DFT results

| compound | symmetry | method | remark | volume [Å³ per atom] |
|---|---|---|---|---|
| Pu2RuOsB8 | No. 38 | PBEsol | not the ground state | 10.0 |
| Sc3S2 | R-3c | r2SCAN | - | 19.9 |
| Sc4P2SeS | No. 15 | r2SCAN | - | 18.9 |
| BaSrBi2O6 | No. 8 | PET-OMat-S (machine-learned potential) | - | 16.7 |